Task: estimate the ωB97M-V//r2SCAN+rVV10 result for the reaction ZrH3* + F* + H2(g) → ZrH4* + HF(g) at a top Zr atom (originally bonded to 6 F) on amorphous ZrF4 (1.39 nm² cell) (remark: not checked against measurements; one site of one small amorphous model).
Answer: reaction energy of the ligand's uptake 2.06 eV

Q: What does r2SCAN+rVV10 give for the band of the bend of H bonded to Ge and Si (mixed with the bend of GeH bonded to two Si; the lower in wavenumber of 2 such; one mode per cell) at the reacting site after the step Cl* + H* → HCl(g) (with both atoms from the first of two neighbouring top atoms that aren't dimerised (SiH-Cl and GeH-H); each site atom also has an outer H) on otherwise H-covered Si(001)-2×1 (2.4 nm² cell) (remark: not checked against measurements; the product may have lower forms)?
A: The infrared intensity (per cell, field normal to the surface) is 0.0 km/mol.

Task: estimate the RPBE result for a chlorine adatom on iridium (110) (remark: the same calculation in r2SCAN+rVV10 missed its lab check on barriers).
Answer: hopping diffusion barrier in the easiest direction 0.201 eV

Task: estimate the r2SCAN result for an interstitial H atom next to Si-site Al in 4H-SiC (Si_k site, net magnetic moment 1 μB when the charge is -1 and 0 μB when it is -2) (remark: one charge is never the lowest (negative U); the pair isn't bound at some charges; such values missed their lab check).
Answer: relaxation energy (charge -1, from the geometry of charge -2) 0.58 eV, Huang Rhys factor (charge -1, from the geometry of charge -2) 8.8, effective phonon energy (charge -1, along the -1/-2 configuration coordinate) 61 meV, relaxation energy (charge -2, from the geometry of charge -1) 0.72 eV, Huang Rhys factor (charge -2, from the geometry of charge -1) 9.4 and effective phonon energy (charge -2, along the -1/-2 configuration coordinate) 72 meV